First-principles data

Formula, Space group, Case, Functional, Remark, Result
W, Im-3m, "step running along the [1-11] direction on the (110) facet, unreconstructed, one layer high", RPBE on rescaled PBEsol geometries, not checked against measurements; not resolved from the numerical error, step-step repulsion strength A (energy per length A/w² at step spacing w) 45 meV Å
the gas-phase dissociative electron attachment e⁻ + C2F5CH=CH2 → C2F5 + C2H3⁻, -, "parent molecule: 3,3,4,4,4-pentafluoro-1-butene", B2GP-PLYP-D3(BJ)//ωB97X-D3(BJ), not checked against measurements, thermodynamic threshold energy at 0 K 3.88 eV
non-crystalline InGaZnO4, -, "O atom (bonded to 3 In; 2.85 Å from the defect) at an O vacancy holding two H (charge 0; as two H on metals; the missing O was bonded to 1 In, 1 Ga and 1 Zn; nearest metals Ga at 1.9 Å, Zn at 2.3 Å, In at 2.5 Å, Ga at 2.8 Å and Ga at 3.1 Å)", LAK on r2SCAN geometries, such values missed their lab check; a learned potential made the glass; includes a lasting rearrangement of the glass, C_Q (e²qQ/h) of ¹⁷O 3.61 MHz
S substituting for Al at the (112)[1-10] symmetric tilt grain boundary in θ-CuAl2, -, "substituting for Al 0.3 Å from the boundary plane, one solute atom per 0.83 nm²", DFT (r2SCAN), not checked against measurements, E_seg relative to a substitutional site in bulk CuAl2 (negative if bound) -0.06 eV
zinc-blende SiGe, -, "Se substitutional on Si, an ordered alloy, net spin 0 μB at charge +2 and 1 μB at charge +1", HISS, such values missed their lab check, emission FWHM at 0 K for electron capture in charge state +2 0.07 eV; emission bandwidth at 0 K for hole capture by a center of charge +1 0.07 eV
"aqueous reaction in which water, with the aid of H3PO4, breaks the Si-F bond on post-halogen-etch silicon (modeled as the cluster Si(SiH3)3-F)", -, "3 further explicit waters, etchant at 1 mol/L, direct path with no adduct", LC-ωPBE-D3(BJ)/SMD//B3LYP-D4, this method missed its lab check; the change with temperature is unreliable, per-bond log10 TST rate (rate in s⁻¹) for 1 M etchant at T = 80 °C 1.3; per-bond log10 TST rate (rate in s⁻¹) for 1 M etchant at T = 160 °C 1.5
CH2C(C)NH2 on Mo/N-terminated β-Mo2N(001), -, -, optB88-vdW//rev-vdW-DF2, the same calculation in rev-vdW-DF2 missed its lab check; the program warned about an electronic state, "formation energy E_f with respect to gaseous CH4, NH3 and H2 1.81 eV"
a-SiO2 (4.1 OH/nm²), -, "pentakis(dimethylamido)tantalum adsorbed on a full inhibitor layer of bis(dimethylamino)dimethylsilane (bound by SiMe2(NMe2)2 + H* → SiC4H12N* + C2H7N; 2.1 per nm²), 1.45 nm² cell", HSE06-D3(BJ)//r2SCAN+rVV10, not checked against measurements; one patch of a glass that a learned potential made; the slab has a lower form, molecular adsorption energy (negative if bound) -0.88 eV
gaseous ZrHF3, -, name: trifluorohydridozirconium, PBE0-D3(BJ)//ωB97X-D3(BJ), not checked against measurements, first vertical ionization energy 11.57 eV; adiabatic ionization potential 10.60 eV; EA_adiab 0.54 eV; vertical photodetachment energy of the anion 1.51 eV
bare ruthenium(0001), -, "reaction [C4H9S]* + SiH3(NiPr2) → NiPr2* + [C4H9S]SiH3 (SiH3(NiPr2) = (diisopropylamino)silane) at a full inhibitor layer of butanethiol (bound by BuSH → C4H9S* + ½ H2; 5.7 per nm²), 1.57 nm² cell, gas at 10 Pa", transition-state theory on optB88-vdW//r2SCAN+rVV10, "not checked against measurements; from a constrained structure, not a true saddle; with estimated vibrations", base-10 logarithm of the unimolecular rate constant from the adsorbed state in s⁻¹ at 250 °C -51.6
gaseous RhClBr2, -, name: dibromochlororhodium, ωB97M-V//ωB97X-D3(BJ), not checked against measurements; a ground state's spin is unsure; the ion may have a lower form, adiabatic ionization potential 9.87 eV
amorphous In-Ga-Zn-O (In:Ga:Zn = 5:1:6), -, "O atom (bonded to 3 Zn; 2.62 Å from the defect) at an O vacancy holding one H (charge +1; as H on metal; the missing O was bonded to 2 In and 2 Zn; nearest metals Zn at 2.0 Å, In at 2.2 Å, Zn at 2.2 Å, In at 2.3 Å and Ga at 3.7 Å)", LAK on r2SCAN geometries, such values missed their lab check; a learned potential made the glass, C_Q (e²qQ/h) of ¹⁷O -3.00 MHz
reaction [Ru(H2O)6]³⁺ + HPO4²⁻ ⇌ [Ru(HPO4)(H2O)5]⁺ + H2O in aqueous solution, -, "ligand, in any protonation state: phosphate", ωB97M-V/SMD//B3LYP-D4 with no outer waters, this method missed its lab check; the method's mean absolute error on like measurements is 8.1 log units, log stability constant (log₁₀ K) at 25 °C 26.4; ΔG° of reaction at 25 °C -150.4 kJ/mol
gas-phase dissociation ReO2Me → ReO2 + CH3, -, -, B2GP-PLYP-D3(BJ)//ωB97X-D3(BJ), not checked against measurements, bond dissociation energy at 0 K 3.53 eV
gaseous ReBr5, -, name: rhenium pentabromide, PBE0-D3(BJ)//ωB97X-D3(BJ), not checked against measurements, first vertical ionization energy 8.80 eV; adiabatic ionization potential 8.86 eV; vertical electron affinity 3.28 eV; EA_adiab 3.77 eV; vertical photodetachment energy of the anion 4.20 eV
gaseous Si(OMe)2(O2CH), -, name: (formato)dimethoxosilicon, ωB97M-V//ωB97X-D3(BJ), not checked against measurements, adiabatic EA with rearrangement of the anion 1.81 eV